Yb3LuO4Cl4 in Pm by HSE06+D3(BJ) (remark: doubtful: it includes the strain energy of another functional's geometry) → mixing energy relative to YbOCl and LuOCl in the R-3m structure 0.021 meV per atom